{"formula": "tetragonal SnInNi", "sg": "I4/mmm", "xc": "DFT (r2SCAN)", "atomic volume [Å^3/atom]": 19.4}
{"formula": "rhombohedral AgCuBa2", "sg": "R3m", "xc": "DFT (LDA)", "atomic volume [Å^3/atom]": 34.8}
{"formula": "orthorhombic AuRb3Br2", "sg": "Immm", "xc": "DFT-PBEsol", "atomic volume [Å^3/atom]": 40.4}
{"formula": "TaPt5", "sg": "Cmmm", "xc": "PET-OMat-S (machine-learned potential)", "atomic volume [Å^3/atom]": 15.8}